Calculated properties

We ran r2SCAN+rVV10 with HSE06 band edges on interstitial H in cubic ordered CdTe0.875Se0.125 in #216 and found that its transition level above valence band (+1/-1) is 1.10 eV and its transition level below conduction band (+1/-1) is 0.29 eV.
When substitutional Mg on the Pr site in rhombohedral CsPrS2 in #166 is calculated with r2SCAN+rVV10 with HSE06 band edges (remark: further charges may be stable; 4f levels left out), the transition level above valence band (+3/+1) is 0.62 eV, the transition level below conduction band (+3/+1) is 2.39 eV, the transition level above valence band (+1/-1) is 0.83 eV and the transition level below conduction band (+1/-1) is 2.18 eV.
When substitutional Sn on the Bi site in cubic La3Au3Bi4 in #220 is calculated with r2SCAN+rVV10 with HSE06 band edges, the transition level above valence band (0/-1) is 0.10 eV and the transition level below conduction band (0/-1) is 0.67 eV.
We ran DD-RSH-CAM on a S vacancy defect in tetragonal AgMg2GaS4 in #121 and found that its transition level above valence band (+2/0) is 1.94 eV, its transition level below conduction band (+2/0) is 2.17 eV, its transition level above valence band (0/-1) is 3.75 eV and its transition level below conduction band (0/-1) is 0.36 eV.
We ran HSE on a S-on-Al antisite defect in rhombohedral magnesium thioaluminate in #166 and found that its transition level above valence band (-2/-3) is 2.11 eV and its transition level below conduction band (-2/-3) is 0.87 eV.
When a Hf interstitial in tetragonal BaHfN2 in #129 is calculated with DD-RSH-CAM (remark: further charges may be stable), the transition level above valence band (+4/+3) is 2.51 eV, the transition level below conduction band (+4/+3) is 0.10 eV, the transition level above valence band (+3/+2) is 2.56 eV, the transition level below conduction band (+3/+2) is 0.06 eV, the transition level above valence band (+2/+1) is 2.59 eV and the transition level below conduction band (+2/+1) is 0.02 eV.
We ran DD-RSH-CAM on substitutional Li on the Mg site in monoclinic ordered MgTe0.5Se0.5 in #8 (2a site at (0.75, 0, 0.21)) (remark: further charges may be stable) and found that its transition level above valence band (0/-1) is 0.82 eV and its transition level below conduction band (0/-1) is 2.93 eV.
When a H vacancy defect in triclinic C11H10Cu2I2N2S in #2 (crystallographic site 2i, (x, y, z) = (0.02, 0.3, 0.03)) is calculated with r2SCAN+rVV10 with HSE06 band edges (remark: further charges may be stable), the transition level above valence band (0/-1) is 1.30 eV and the transition level below conduction band (0/-1) is 1.47 eV.
When substitutional Na on the Ca site in rhombohedral calcium cyanamide in #166 is calculated with r2SCAN with HSE06 band edges (remark: further charges may be stable), the transition level above valence band (0/-1) is 0.85 eV and the transition level below conduction band (0/-1) is 3.96 eV.
When the Sn–F complex (Sn_Ga–F_i) in gallium(III) nitride is calculated with r²SCAN, the transition level above valence band (+1/0) is -0.33 eV.
When substitutional O on the As site in tetragonal ZnGa2SiAs4 in #121 is calculated with r2SCAN with HSE06 band edges (remark: further charges may be stable), the transition level above valence band (+1/-1) is 0.79 eV and the transition level below conduction band (+1/-1) is 0.89 eV.
We ran HSE on substitutional La on the Ca site in monoclinic CaMg3GeN4 in #8 and found that its transition level above valence band (+1/0) is 2.30 eV and its transition level below conduction band (+1/0) is 0.02 eV.